* unsaturated Si bond on an Si atom bonded to one Ge, one O and one Si near the interface of HfO₂/SiO₂ on Si₀.₅Ge₀.₅(001) with the in-plane lattice constant of Si, 0.7 Å into the Si0.5Ge0.5 from interface 1, the upper (001) face of Si0.5Ge0.5 against SiO2, total charge 0, reaction: Si• + H2 → Si-H + H: r²SCAN (remark: one path at one site in one model; the released atom ends up bonded, not free; only H's modes are counted; the same calculation in HSE06 missed its lab check) zero-point correction to the forward barrier (with hydrogen) -0.101 eV, zero-point correction to the forward barrier (with deuterium) -0.071 eV, zero-point correction to the reverse barrier (with hydrogen) -0.155 eV, zero-point correction to the reverse barrier (with deuterium) -0.110 eV, zero-point correction to the reaction energy (with hydrogen) 0.054 eV, zero-point correction to the reaction energy (with deuterium) 0.038 eV
* a regular Zn-O bond near the interface of amorphous SiO2 on amorphous InGaZnO4, 0.6 Å into the amorphous SiO2 from interface 1, total charge 0, reaction: Zn-O + H2 → Zn-H + H-O: r²SCAN (remark: one path at one site in one model; only H's modes are counted; not checked against measurements) zero-point correction to the forward barrier (with hydrogen) 0.117 eV, zero-point correction to the forward barrier (with deuterium) 0.083 eV, zero-point correction to the reverse barrier (with hydrogen) -0.075 eV, zero-point correction to the reverse barrier (with deuterium) -0.053 eV, zero-point correction to the reaction energy (with hydrogen) 0.192 eV, zero-point correction to the reaction energy (with deuterium) 0.136 eV
* an O vacancy near the interface of amorphous HfO2 on amorphous Al2O3, 0.9 Å into the amorphous HfO2 from interface 1, total charge +2, reaction: H in the O vacancy + H on a nearby anion → the vacancy + H2: r²SCAN (remark: one path at one site in one model; may include a change elsewhere in the stack; the products have a lower arrangement; only H's modes are counted, with one too many at the saddle; not checked against measurements) zero-point correction to the forward barrier (with hydrogen) -0.104 eV, zero-point correction to the forward barrier (with deuterium) -0.073 eV, zero-point correction to the reverse barrier (with hydrogen) -0.021 eV, zero-point correction to the reverse barrier (with deuterium) -0.015 eV, zero-point correction to the reaction energy (with hydrogen) -0.083 eV, zero-point correction to the reaction energy (with deuterium) -0.058 eV
* host O atom near the interface of a-HfO₂ on a-In₃GaZn₂O₈, 2.1 Å into the amorphous HfO2 from interface 2, total charge +1, reaction: O-H → H on another O, sought towards the channel's middle: r²SCAN (remark: one path at one site in one model; the start is hardly a minimum; only H's modes are counted, with one too many at the saddle; not checked against measurements) zero-point correction to the forward barrier (with hydrogen) -0.078 eV, zero-point correction to the forward barrier (with deuterium) -0.055 eV, zero-point correction to the reverse barrier (with hydrogen) -0.093 eV, zero-point correction to the reverse barrier (with deuterium) -0.066 eV, zero-point correction to the reaction energy (with hydrogen) 0.016 eV, zero-point correction to the reaction energy (with deuterium) 0.011 eV